the reaction IrOI(g) + e⁻ → IrI⁺(g) + O⁻(g) + e⁻ was studied in r2SCAN-D4//ωB97X-D3(BJ) (remark: not checked against measurements; a ground state's spin is unsure), where its thermodynamic energy threshold E_thr at 0 K equals 12.25 eV. Within B2GP-PLYP-D3(BJ)//ωB97X-D3(BJ), the gas-phase dissociative ionization e⁻ + Ru(allyl)Br(CO)2 → Ru(allyl)Br(CO)⁺ + CO + 2 e⁻ (remark: not checked against measurements) is found to have a thermodynamic energy threshold E_thr at 0 K of 9.55 eV. Within r2SCAN-D4//ωB97X-D3(BJ), the gas-phase dissociative ionization e⁻ + BrF4 → BrF3 + F⁺ + 2 e⁻ (remark: not checked against measurements) is found to have a thermodynamic energy threshold E_thr at 0 K of 19.13 eV. Within PBE0-D3(BJ)//ωB97X-D3(BJ), electron-attachment-induced NH2 loss from gas-phase SnH(NH2) giving SnH⁻ (remark: not checked against measurements) is found to have a thermodynamic energy threshold E_thr at 0 K of 1.90 eV. Within r2SCAN-D4//ωB97X-D3(BJ), the gas-phase ion-pair formation e⁻ + Ir(C5Me5)(C2H4) → Ir(C2H4)⁺ + C5Me5⁻ + e⁻ (remark: not checked against measurements) is found to have a thermodynamic energy threshold E_thr at 0 K of 10.39 eV. the gas-phase dissociative ionization e⁻ + RuCl2Br → RuCl2 + Br⁺ + 2 e⁻ was studied in ωB97M-V//ωB97X-D3(BJ) (remark: not checked against measurements), where its thermodynamic energy threshold E_thr at 0 K equals 13.45 eV. the gas-phase dissociative ionization e⁻ + PbMe → Pb + CH3⁺ + 2 e⁻ was studied in r2SCAN-D4//ωB97X-D3(BJ) (remark: not checked against measurements; an atom's spin-orbit lowering may be too small), where its thermodynamic energy threshold E_thr at 0 K equals 11.61 eV. Within r2SCAN-D4//ωB97X-D3(BJ), the gas-phase dissociative electron attachment e⁻ + ZnEt(SiMe3) → Zn(SiMe3) + C2H5⁻ (remark: not checked against measurements) is found to have a thermodynamic energy threshold E_thr at 0 K of 2.90 eV. Within CCSD(T)//ωB97X-D3(BJ), the gas-phase dipolar dissociation e⁻ + Ge(SiH3)4 → Ge(SiH3)3⁻ + SiH3⁺ + e⁻ (remark: not checked against measurements) is found to have a thermodynamic energy threshold E_thr at 0 K of 8.56 eV. Within CCSD(T)//ωB97X-D3(BJ), the gas-phase dissociative electron attachment e⁻ + StBu → (CH3)2CS + CH3⁻ (parent molecule: tert-butanethiyl radical) (remark: not checked against measurements) is found to have a thermodynamic energy threshold E_thr at 0 K of 1.29 eV. the gas-phase dissociative electron attachment e⁻ + Se(iPr) → Se + iPr⁻ was studied in ωB97M-V//ωB97X-D3(BJ) (remark: not checked against measurements), where its thermodynamic energy threshold E_thr at 0 K equals 2.83 eV. Within ωB97M-V//ωB97X-D3(BJ), dissociative electron attachment to gas-phase AsO(OH)2 yielding O⁻ and As(OH)2 (remark: not checked against measurements) is found to have a thermodynamic energy threshold E_thr at 0 K of 2.05 eV. the gas-phase dissociative electron attachment e⁻ + PtMe2(cod) → PtMe(cod)⁻ (rearranged) + CH3 (cod: 1,5-cyclooctadiene) was studied in B2GP-PLYP-D3(BJ)//ωB97X-D3(BJ) (remark: not checked against measurements), where its thermodynamic energy threshold E_thr at 0 K equals 1.75 eV. the gas-phase dissociative ionization e⁻ + RuCp(allyl)(CO) → RuCp(allyl)⁺ + CO + 2 e⁻ was studied in r2SCAN-D4//ωB97X-D3(BJ) (remark: not checked against measurements), where its thermodynamic energy threshold E_thr at 0 K equals 8.97 eV. Within B2GP-PLYP-D3(BJ)//ωB97X-D3(BJ), the ionizing electron–Mo(CO)4(PH3) collision producing Mo(CO)4 + PH3⁺ + 2e in the gas phase (remark: not checked against measurements) is found to have a thermodynamic energy threshold E_thr at 0 K of 11.20 eV. Within r2SCAN-D4//ωB97X-D3(BJ), the gas-phase dissociative ionization e⁻ + GeMeBr2 → GeBr2 + CH3⁺ + 2 e⁻ (remark: not checked against measurements) is found to have a thermodynamic energy threshold E_thr at 0 K of 11.43 eV. the reaction P(SiH3)(g) + e⁻ → P(g) + SiH3⁺(g) + 2e⁻ was studied in B2GP-PLYP-D3(BJ)//ωB97X-D3(BJ) (remark: not checked against measurements), where its thermodynamic energy threshold E_thr at 0 K equals 10.61 eV. Within PBE0-D3(BJ)//ωB97X-D3(BJ), the gas-phase dissociative electron attachment e⁻ + ZrH3(SH) → ZrH2(SH) + H⁻ (remark: not checked against measurements) is found to have a thermodynamic energy threshold E_thr at 0 K of 2.33 eV. Within PBE0-D3(BJ)//ωB97X-D3(BJ), the gas-phase dissociative electron attachment e⁻ + ZrMeF → ZrF + CH3⁻ (remark: not checked against measurements; a ground state's spin is unsure) is found to have a thermodynamic energy threshold E_thr at 0 K of 3.25 eV. Within ωB97M-V//ωB97X-D3(BJ), the gas-phase dissociative electron attachment e⁻ + WF4Cl2 → WF4Cl + Cl⁻ (remark: not checked against measurements) is found to have a thermodynamic energy threshold E_thr at 0 K of -0.83 eV. Within ωB97M-V//ωB97X-D3(BJ), the gas-phase dissociative electron attachment e⁻ + GeH(SiH3) → GeH⁻ + SiH3 (remark: not checked against measurements) is found to have a thermodynamic energy threshold E_thr at 0 K of 1.37 eV. the gas-phase ion-pair formation e⁻ + SeH(iPr) → Se(iPr)⁺ + H⁻ + e⁻ was studied in CCSD(T)//ωB97X-D3(BJ) (remark: not checked against measurements), where its thermodynamic energy threshold E_thr at 0 K equals 11.06 eV. gas-phase negative ion formation via e⁻ + AsOI → AsI⁻ + O was studied in PBE0-D3(BJ)//ωB97X-D3(BJ) (remark: not checked against measurements), where its thermodynamic energy threshold E_thr at 0 K equals 3.36 eV. the gas-phase dissociative ionization e⁻ + AsPhCl2 → AsCl2 + Ph⁺ + 2 e⁻ was studied in r2SCAN-D4//ωB97X-D3(BJ) (remark: not checked against measurements), where its thermodynamic energy threshold E_thr at 0 K equals 11.09 eV.